First-principles data

ωB97M-V//ωB97X-D3(BJ) gives the gas-phase dissociative ionization e⁻ + HfOF → HfF + O⁺ + 2 e⁻ (remark: not checked against measurements) a thermochemical threshold energy at 0 K of 20.83 eV.
ωB97M-V//ωB97X-D3(BJ) gives the gas-phase dissociative electron attachment e⁻ + ZnH(SMe) → ZnH + SMe⁻ (remark: not checked against measurements) a thermochemical threshold energy at 0 K of 1.56 eV.
r²SCAN-D4//ωB97X-D3(BJ) gives the gas-phase ion-pair formation e⁻ + Cu(acac)(PF3) → Cu(PF3)⁺ + acac⁻ + e⁻ (acac: acetylacetonato) (remark: not checked against measurements) a thermochemical threshold energy at 0 K of 8.64 eV.
B2GP-PLYP-D3(BJ)//ωB97X-D3(BJ) gives gas-phase Mg(OAc)⁺ production via e⁻ + Mg(OAc)₂ → Mg(OAc)⁺ + OAc + 2e⁻ (remark: not checked against measurements) a thermochemical threshold energy at 0 K of 12.30 eV.
PBE0-D3(BJ)//ωB97X-D3(BJ) gives dissociative electron ionisation of isolated ScI₂(OH) (products: ScI₂, OH⁺, 2 e⁻) (remark: not checked against measurements) a thermochemical threshold energy at 0 K of 18.28 eV.
r²SCAN-D4//ωB97X-D3(BJ) gives the gas-phase dissociative ionization e⁻ + tBuNHNH2 → CH3C(CH2)(CH3)NHNH2 + H⁺ + 2 e⁻ (parent molecule: tert-butylhydrazine) a thermochemical threshold energy at 0 K of 17.68 eV.
PBE0-D3(BJ)//ωB97X-D3(BJ) predicts that dissociative electron capture by gaseous CrS₂ to give CrS + S⁻ (remark: not checked against measurements) has a thermochemical threshold energy at 0 K of 1.14 eV.
r²SCAN-D4//ωB97X-D3(BJ) gives the gas-phase ion-pair formation e⁻ + Cu(OH)(Me-amd) → Cu(Me-amd)⁺ + OH⁻ + e⁻ (Me-amd: N,N'-dimethylacetamidinato) (remark: not checked against measurements) a thermochemical threshold energy at 0 K of 8.63 eV.